Simulation summary

1. amorphous-phase HfF4, reaction Hf* + F* + H2(g) → HfH* + HF(g) at a top Hf atom (originally bonded to 6 F), 1.39 nm² cell: RPBE//r2SCAN+rVV10 (remark: not checked against measurements; one site of one small amorphous model) energy change on ligand uptake 2.13 eV
2. shorted PbTiO3 FeCAP (P4mm phase, (001) orientation) with RuO2-terminated SrRuO3(001) on both sides, 9 cation planes thick, ending in PbO, cubic perovskite SrRuO3 strained to fit the film, abrupt single-domain model, planes counted from the interface that the polarization points away from: r2SCAN+rVV10 (remark: not checked against measurements) polar cation–anion off-centring along the film normal in cation layer 7 0.12 Å, polar cation–anion off-centring along the film normal in cation layer 8 0.11 Å, polar cation–anion off-centring along the film normal in cation layer 9 0.13 Å